1. GeSi$_{3}$C$_{4}$(11$\bar{2}$0) surface (space group P6$_{3}$mc): r2SCAN+rVV10 specific surface energy 3.14 J/m2
2. BaCeTiN$_{3}$ (space group P2$_{1}$/c): r²SCAN incompressibility 90 GPa
3. MgZr$_{3}$C$_{2}$N$_{2}$(001) surface (space group P$\bar{4}$m2): r²SCAN specific surface energy 1.43 J/m2
4. Ru2ZnSn (space group Fm-3m), (110) surface: r2SCAN+rVV10 work function φ 4.63 eV
5. La$_{7}$Nb$_{16}$N$_{32}$ (space group Pm): r²SCAN net magnetization 0.00 Bohr magnetons per atom
6. Ba$_{16}$LaCu$_{7}$TaTe$_{7}$O$_{48}$ (space group P4/mmm): r2SCAN+U enthalpy of formation -2.25 eV atom⁻¹
7. Na$_{2}$LiSi$_{2}$B$_{6}$ (space group P$\bar{3}$m1): r²SCAN net magnetization 0.00 Bohr magnetons per atom
8. Al3SbP2 (space group I-4m2), (114) surface: r2SCAN+rVV10 specific surface energy 1.10 J/m2
9. Co$_{3}$BeSi$_{2}$P$_{2}$ (space group R$\bar{3}$m): r²SCAN computed band gap E$_{g}$ 0.00 eV
10. CeThO$_{4}$ (space group Pmmn): r²SCAN modulus of rigidity 85 GPa, E 222 GPa
11. Nb3Se8Br4 (space group C2/m): r2SCAN+rVV10 computed E$_{g}$ (direct) 0.91 eV
12. HfCu4Ag (space group F-43m), (211) surface: r²SCAN specific surface energy 1.92 J/m2
13. LuAg3Sb2S6 (space group R-3), (11-23) surface: r2SCAN+rVV10 specific surface energy 0.44 J/m2
14. LuSc2WRu4 (space group P4/mmm): r²SCAN V/N 16.4 Å3/atom
15. BaSiTeSe$_{2}$(111) surface (space group Pnma): r²SCAN specific surface energy 0.34 J/m2
16. LaAlI6 (space group P-1): r2SCAN+U, at the ground state's structure estimated depth of the Ce³⁺ 5d level below the conduction band edge 0.60 eV
17. Zr$_{2}$AlN MAX phase: r²SCAN V/N 16.4 Å3/atom
18. HfPd$_{7}$(110) surface (space group Fm$\bar{3}$m): r²SCAN work function φ 4.58 eV
19. CsIn8As7Te2 (space group P-4m2): HSE06 computed band gap E$_{g}$ 0.51 eV
20. ScTaGe (space group P$\bar{6}$2m): r²SCAN density 8.81 g cm⁻³, E$_{hull}$ (compound itself excluded from the hull) 157 meV/atom, E$_{coh}$ per atom 5.80 eV atom⁻¹, N(E$_{F}$) 0.59 per eV per atom
21. Ta4Nb4NiBeSi2 (space group P4): r²SCAN enthalpy of formation -0.47 eV atom⁻¹
22. sodium tetratitanate (space group P2$_{1}$/m): r²SCAN computed E$_{g}$ (direct) 3.58 eV
23. Re$_{3}$Pt$_{4}$(41$\bar{5}$0) surface (space group P6$_{3}$/m): r²SCAN work function φ 4.74 eV
24. Cu$_{2}$BeSiTe$_{4}$ (space group Pmn2$_{1}$): r2SCAN+rVV10 V/N 24.7 Å3/atom